Computed values

Q: What does r2SCAN give for an In atom (bonded to 5 O; 3.12 Å from the defect) at interstitial H (charge -1; as H on metal; nearest metals In at 1.8 Å, In at 2.3 Å, In at 2.5 Å, In at 3.1 Å and In at 3.1 Å) in amorphous In-Zn oxide (In:Zn = 5:1) (remark: such values missed their lab check, which had only other elements; a learned potential made the glass; usually not the lowest form at this charge; includes a lasting rearrangement of the glass)?
A: The nuclear quadrupole interaction constant C_Q(¹¹⁵In) is 164 MHz and the η (EFG) is 0.34.

Q: What does LAK on r2SCAN geometries give for Mg-substituted cubic BN (F-43m) ([Mg] = 2.7×10²¹ cm⁻³, 3.12% of B sites) (non-SOC calculation, ordered array of neutral impurities, host at its undoped r2SCAN lattice constants) (remark: not checked against measurements; its carriers are neither clearly free nor bound; the valence band edge is ill-defined)?
A: The shift of the lowest minority-spin VBM-derived level upon doping is -0.652 eV, the lowest Ev sublevel spectral weight (minority spin) is 28 %, the doping-induced shift of the second-lowest level of the split valence band edge (minority spin) is 0.359 eV and the share of the valence-band-edge spectral weight in its second-lowest split component (minority spin) is 69 %.

Q: What does r2SCAN+rVV10//rev-vdW-DF2 give for the reaction Co(Me-amd)2* → Co(CH3NC(CH2)NCH3)(Me-amd)* + H* on Si-terminated CoSi2(111) precovered with 6.1 I per nm² (1.49 nm² cell, Me-amd: N,N'-dimethylacetamidinate) (remark: the same calculation in rev-vdW-DF2 missed its lab check on clean surfaces' barriers; the surface itself rearranges; the search may have missed a lower arrangement of the layer; may be bound too weakly, as this method favours another spin)?
A: The TS energy vs. gas-phase reactant is 0.83 eV.

Task: estimate the r2SCAN+rVV10 on rev-vdW-DF2 geometries result for an ordered monolayer of the phosphonic acid C6H6F9O3P (R-PO(OH)2 → RPO3H* + ½ H2, R = 1H,1H,2H,2H-perfluorohexyl) on bare Ta(110) (remark: this kind of calculation missed its lab check).
Answer: surface coverage that minimizes the energy per molecule (out of 2.61, 3.26 and 3.72) 3.26 molecules/nm²

Task: estimate the HSE06 result for Be on C's site in 4H-SiC (P63mc) (4H polytype, charge +1, spin 3/2, on the quasi-cubic site of C, about C3v symmetry, nucleus: Be with 4 Si at 2.10 to 2.11 Å, part of the defect and with the most spin) (remark: this charge is never the stable one).
Answer: isotropic hyperfine coupling constant for ⁹Be -6.51 MHz, dipolar hyperfine coupling constant T of ⁹Be (A∥ = a_iso + 2T) -0.09 MHz, ⁹Be nuclear quadrupolar coupling constant CQ 0.03 MHz, Voronoi spin population of the atom 0.983 electrons, spin-up minus spin-down s occupation in the atom's PAW sphere 0.020 electrons and p contribution to the site's PAW-sphere spin magnetisation 0.490 electrons

Task: estimate the rev-vdW-DF2 result for the reaction HfCpNCl2* → HfCpNCl* + Cl* on Hf/N-terminated HfN(100) (remark: this method missed its lab check).
Answer: forward activation barrier from the adsorbed reactant 0.08 eV

Q: What does r2SCAN give for an O atom (bonded to 2 In and 2 Zn; 3.20 Å from the defect) at interstitial H (charge -1; as a hydroxyl; nearest metals Zn at 2.6 Å, Zn at 2.6 Å, In at 2.6 Å, In at 2.6 Å and Ga at 2.7 Å) in amorphous indium gallium zinc oxide with an atomic ratio of In:Ga:Zn = 5:1:3 (remark: not checked against measurements; a learned potential made the glass; metals trap two of the electrons, and in HSE06 such forms are almost never as stable as charge +1; includes a lasting rearrangement of the glass; without the cell's charged background, about 0.2 eV higher per unit of positive charge; with the core hole its sign may differ)?
A: The O 1s BE shift (initial state only) vs. mean O BE of the defect-free film is 0.30 eV and the O 1s binding energy shift without final-state effects, relative to the same atom in the absence of the defect is -0.32 eV.

Q: What does r2SCAN+rVV10 give for Ca/Zr co-doped zinc-blende Al₀.₇₅Sc₀.₂₅N (8.33% Ca and 8.33% Zr, as fractions of cation sites) (fully relaxed, single Al₂₈Sc₁₂Zr₄Ca₄N₄₈ SQS) (remark: not checked against measurements)?
A: The cell parameter a is 4.611 Å.

Q: What does PBEsol on HSE06 geometries give for Sr on Ga's site in beta-Ga2O3 (C2/m) (charge 0, spin 1/2, on the Ga site with 6 O at a mean 2.00 Å, about C1 symmetry, nucleus: Sr with 7 O at 2.25 to 2.95 Å, part of the defect, 2.39 Å from the atom with the most spin) (remark: a lower, rearranged state exists)?
A: The electric quadrupole coupling constant of strontium-87 is 70.0 MHz and the Voronoi spin population of the atom is 0.013 electrons.

Task: estimate the r2SCAN result for an O atom (bonded to 4 Zn at 1.95 to 2.02 Å) (the higher in coupling of 2 such) in amorphous gallium zinc oxide with an atomic Ga:Zn ratio of 1:5 (no defects, quench #3) (remark: such values missed their lab check; a learned potential made the glass).
Answer: electric quadrupole coupling constant C_Q of the O-17 nucleus 2.15 MHz and η (EFG) 0.55

Q: What does RPBE//rev-vdW-DF2 give for the reaction Ir(hfac)(CO)2* + O* → Ir(CO)2* + CF3C(O)2CHC(CF3)O* on Ir(100) (hfac: hexafluoroacetylacetonate) (remark: only an estimate, as no saddle converged)?
A: The activation energy Ea (reference: reactants adsorbed separately) is 1.62 eV.

Q: What does r2SCAN+rVV10 give for 1L AlInSe₃ (α-In₂Se₃ prototype, bottom→top Se-Al-Se-In-Se) (polar structure (tetrahedral metal below), homogeneous reversal with the lattice fixed, starting from tetrahedral metal below and octahedral above, s is the all-atom path length) (remark: not checked against measurements)?
A: The central-anion displacement above the metal mid-height at s = 4.73 Å is -0.50 Å.

Task: estimate the HISS result for an O vacancy near the interface of Al2O3 on As-terminated In0.5Ga0.5As(001) (5.2 Å into the amorphous Al2O3 from interface 1, the upper As-terminated (001) face of In0.5Ga0.5As against Al2O3) (remark: one site in one model; shallow levels aren't counted; a lower structure may be missing).
Answer: charge state stable throughout the band gap of In₀.₅Ga₀.₅As 2 e

Q: What does r2SCAN+rVV10 give for the etch step (*O)SiF3 + H2O(g) → *OH + SiF3(OH)(g) (H2O breaking the last Si-O back bond; once the site has reacted with 2 HF) on amorphous SiO2 with 1.4 free OH per nm² (at the Si that starts bonded to F at 1.56, F at 1.57, F at 1.58 and O at 1.59 Å, whose 1.59 Å bond breaks, 1.45 nm² cell) (remark: one patch of a glass that a learned potential made; one site of one small amorphous model; the surface is metastable, as it has a lower form)?
A: The Si-O distance at the transition state (a bond that the reaction forms) is 1.71 Å, the O-H distance at the transition state (a bond that the reaction forms) is 1.27 Å, the scissile O–H bond length in the transition structure is 1.17 Å, the scissile Si–O bond length in the transition structure is 1.88 Å and the TS imaginary frequency (lower bound) is 1151 cm⁻¹.

Q: What does ωB97X-D3(BJ) give for the gas-phase ligand exchange MoO2F2 + BCl3 → MoO2ClF + BCl2F?
A: The singlet TS entropy relative to isolated reactants (T = 298 K, p = 1 bar) is -162.4 J/(mol K) and the change in zero-point energy on going from the free reactants to the singlet transition state is 1.4 kJ mol⁻¹.

Q: What does r2SCAN ΔSCF on r2SCAN+rVV10 geometries give for a C atom (bonded to 3 H and Al; one of 2 alike) of intact adsorbed AlMe2(OiPr) on O-precovered Ru(0001) (0.25 ML, hcp sites, 2×2) (adsorbed at an areal density of 0.99/nm²) (remark: not checked against measurements)?
A: The initial-state part of the C 1s shift (relative to C bonded to 3 H and Al in gaseous AlMe2(OiPr), after adding the adsorbate-free surface's work function) is 0.01 eV.

Q: What does RPBE//rev-vdW-DF2 give for the reaction Si2Cl6* → 2 SiCl3* on Ni/Si-terminated NiSi(010) (axes b < a < c) (remark: a lower path, on which other bonds change too, may exist; DFT didn't follow the whole path; the reactant is unbound in this method, so this means little)?
A: The forward activation barrier from the adsorbed reactant is 0.84 eV.

Q: What does PBEsol on HSE06 geometries give for Mn on Al's site in wurtzite AlN (P63mc) (charge +2, spin 1, about C3v symmetry, nucleus: N with 1 Mn at 1.80 Å and 3 Al at 1.98 to 2.00 Å, 1.8 Å from the atom with the most spin, mean of 3 alike)?
A: The a_iso(¹⁴N) is -1.73 MHz, the dipolar hyperfine coupling T of ¹⁴N (A∥ = A_iso + 2T) is -1.50 MHz, the ¹⁴N quadrupole coupling constant e²qQ/h is 1.38 MHz and the Voronoi spin population of the atom is 0.022 electrons.

Task: estimate the BEEF-vdW on rev-vdW-DF2 geometries result for an ordered monolayer of the carboxylic acid C7H6O2 (R-COOH → RCOO* + ½ H2, R = phenyl) on bare WC(0001), ending in W (4.55 molecules per square nanometre, with 2 in the computational cell) (remark: this kind of calculation missed its lab check; such changes were mostly too negative).
Answer: coating-induced work function change -1.78 eV

Q: What does transition-state theory on r2SCAN+rVV10 give for the etch step *SbH + HBr(g) → Br (on 1 Ga) + *SbH-H (HBr splitting its H-Br bond; once the site has reacted with 1 HBr) on pristine GaSb(110) (simulation cell of 1.58 nm²) (remark: not checked against measurements; a barrierless path may exist)?
A: The log₁₀ of the barrier-crossing rate (s⁻¹ per free site) from the gas phase at 250 °C and 1 Torr is 3.9, the log₁₀ of the barrier-crossing rate (s⁻¹ per free site) from the gas phase at 600 °C and 1 Torr is 3.6, the log10 of the forward rate constant (s⁻¹) at 25 °C, starting from the adsorbed reactant is 2.2, the log10 of the forward rate constant (s⁻¹) at 250 °C, starting from the adsorbed reactant is 6.9 and the log10 of the forward rate constant (s⁻¹) at 600 °C, starting from the adsorbed reactant is 9.4.

Task: estimate the LAK on r2SCAN+rVV10 geometries result for 2H-MoSe₂ (space group P63/mmc) with Cl replacing 1.56% of the Se atoms (5.0×10²⁰ cm⁻³) (3D bulk layered phase, charge-neutral ordered dopants, undoped r2SCAN+rVV10 cell, 3m dopant site, no spin-orbit) (remark: not checked against measurements; another form is close in energy, and other methods may prefer it).
Answer: doping-induced shift of the lowest level of the split conduction band edge -0.073 eV, spectral weight of the lowest level formed by splitting of the conduction band edge Ec 57 %, dopant-induced shift of the second-lowest CBM sublevel -0.011 eV and spectral weight (split conduction band edge, 2nd-lowest level) 35 %

Q: What does rev-vdW-DF2//r2SCAN+rVV10 give for the reaction Al* + NMe3(g) → Al(NMe3)* at a top Al atom (originally bonded to 5 F) on 5-coordinate surface site on α-AlF₃(011̄2) (surface area of 1.92 nm² per cell) (remark: not checked against measurements)?
A: The reaction energy ΔE for taking up the ligand is -1.60 eV.

Q: What does LDA + Landauer transport give for the Mn impurity in a Σ7 [1̄11](321) symmetric tilt boundary of FCC Cu (Cu-site substitution, solute areal density 1.05 nm⁻²) (remark: the same calculation in r2SCAN missed its lab check on pure metals' clean boundaries; the functionals differ widely on the added resistance; what a magnetic solute adds depends strongly on the functional; may not be converged)?
A: The spin-up specific resistance is 0.310 fΩ m² and the spin-down resistance-area product is 0.413 fΩ m².

Task: estimate the harmonic transition-state theory on r2SCAN+rVV10//rev-vdW-DF2 result for Co(CH₂CHCH₂)(CO)₃* → Co(CO)₃* + CH₂CHCH₂* on the (100) face of CoSi, Co/Si-terminated, with 15.4 H nm⁻² preadsorbed (in-plane cell area 1.56 nm²) (remark: the same calculation in rev-vdW-DF2 missed its lab check on clean surfaces' barriers; an adsorbed state may be short-lived; DFT didn't follow the whole path; the slab's lower magnetic state isn't used; may be too fast, as any rise to the separated fragments isn't counted).
Answer: log10 of the forward rate constant in s⁻¹ at 200 °C 5.6, log10 of the forward rate constant in s⁻¹ at 300 °C 7.0 and log10 of the forward rate constant in s⁻¹ at 400 °C 8.0

Q: What does r2SCAN ΔSCF on r2SCAN+rVV10 geometries give for a surface F atom (bonded to Hf; 0.4 Å below the adsorbate-free surface's top heavy atom) beside intact adsorbed AlMe2Cl on HfO₂(1̄11) (monoclinic, fluorinated, F coverage 18.3 nm⁻²) (adsorbed at an areal density of 0.76/nm²) (remark: its lab check passed, but had no case like this; the surface is metastable, as it has a lower form; a bond of the surface opens)?
A: The binding energy Eb of the fluorine 1s level with respect to the vacuum level of the surface without adsorbates (calibrated to one measured line) is 691.12 eV.

Task: estimate the r2SCAN ΔSCF on r2SCAN+rVV10 geometries result for a surface Zn atom (bonded to 4 O; 1.3 Å below the adsorbate-free surface's top heavy atom) beside the adsorbed product of the step OH* + H2O2 → OOH* + H2O on hydroxyl-covered wurtzite-type ZnO(0001) bearing 5.6 bridge-bonded OH groups per square nanometer (adsorbed at an areal density of 0.92/nm²) (remark: the slab has an unscreened polarization field; the slab's own field lowers the top's lines by roughly 0.2 eV against the substrate's; the product may have lower forms).
Answer: zinc 2p3/2 core-electron binding energy shift (ΔCEBE) from the same level in the substrate 0.68 eV and initial-state term of ΔEB(Zn 2p3/2) relative to the substrate line 0.46 eV

Q: What does r2SCAN+rVV10 give for the reaction Si-CH3 + HBr → Si-Br + CH4 of one molecule with one Si-CH3 bond in organosilicate glass (SiCOH) with one methyl group to each Si (modelled as Si22C22O33H66) (at one 1.84 Å bond picked as typical, with the attacked Si bonded to O at 1.63, O at 1.63, O at 1.63 and C at 1.84 Å, and the leaving C to 3 H and 1 Si at angles of 111°, 111° and 111° to the bond, with the molecule beside it, before it reacts) (remark: the glass is a bond-switching model)?
A: The separation between the Si under attack and the departing C is 1.84 Å, the Si–Br distance (attacked atom to the molecule's Br) is 4.06 Å, the r(Br_mol···H_transferred) is 1.46 Å and the distance between the leaving C and the transferred H is 4.41 Å.

Task: estimate the TASK result for interstitial C near the interface of SiO2 on the polar faces of 4H-SiC (model 3) (1.3 Å into the amorphous SiO2 from interface 1, the Si face, (0001), of 4H-SiC against SiO2, bonded to 1 O + 1 Si at charge +2, bonded to 1 O + 2 Si at charge -2) (remark: one site in one model; includes a wider rearrangement of the stack; the same calculation in HSE06 missed its lab check).
Answer: position of the +1/0 charge transition level relative to the valence-band maximum of 4H-SiC 0.14 eV

Task: estimate the RPBE result for Cl at the coincidence interface of W(001) with TiN(001) (one solute atom per 0.80 nm², matched at 8:9 surface cells, rotated by 45°, TiN strained by -0.2% and -0.2%) (remark: not checked against measurements; an idealized interface, with no sites tried inside the TiN).
Answer: lowest segregation energy, referenced to a substitutional site in bulk W (negative values favour segregation) -3.65 eV

Task: estimate the r2SCAN-D4/SMD//B3LYP-D4 result for the aqueous cleavage of the Ge-O bond of Ge(OH)3-OSiH3 (a cluster model of SiGe's oxide) by oxalic acid (microsolvated by 3 extra waters, 1 mol/L etchant, associative route) (remark: this method missed its lab check).
Answer: Gibbs free energy change from the separated reactants to the product complex at 25 °C 9.0 kJ mol⁻¹

Q: What does LC-ωPBE-D3(BJ)/SMD//B3LYP-D4 give for the cleavage of the Si–O bond by aqueous HF₂⁻ in the SiF₃-OSi(OH)₃ cluster model of SiO₂ (microsolvated by 4 extra waters, 1 mol/L etchant, associative route) (remark: this method missed its lab check; the change with temperature is unreliable)?
A: The per-bond log10 TST rate (rate in s⁻¹) for 1 M etchant at T = 80 °C is 9.1.

Task: estimate the r2SCAN result for a Ga atom (bonded to 4 O; 3.84 Å from the defect) at an O vacancy with one H 2.8 Å away (charge -1; as H on metal; the missing O was bonded to 3 Ga; the metals nearest to the vacant site are Ga at 1.5 Å, Ga at 1.6 Å, Ga at 2.5 Å, Zn at 3.3 Å and Zn at 3.7 Å) in amorphous gallium zinc oxide with an atomic Ga:Zn ratio of 1:2 (remark: not checked against measurements; a learned potential made the glass; metals trap two of the electrons, and in HSE06 such forms are almost never as stable as charge +1; without the cell's charged background, about 0.2 eV higher per unit of positive charge; with the core hole its sign may differ).
Answer: Ga 1s BE shift (initial state only) vs. mean Ga BE of the defect-free film 0.03 eV and Ga 1s binding energy shift without final-state effects, relative to the same atom in the absence of the defect 0.07 eV